DFT results

r2SCAN+U run on GaRhO3 (space group R-3), spin polarisation off finished: volume per atom = 10.2 A^3/atom
r2SCAN run on SrScCoRuAg (space group P3m1) finished: volume per atom = 22.0 A^3/atom
r2SCAN+rVV10 run on SrGaS3 (space group C2) finished: volume per atom = 23.4 A^3/atom
r2SCAN run on Zr2Mn5Sn3 (space group I4/mmm) finished: volume per atom = 19.0 A^3/atom